Computed values

Calculations on NiI3 (R-3, no. 148) with r²SCAN+U+rVV10 yield a layer thickness d (between outermost atomic centres) of 3.25 Å, a lattice strain on going from bulk to free-standing monolayer of 0.0 %, an interlayer distance in the bulk crystal of 6.87 Å and a min. interlayer contact length of 4.23 Å.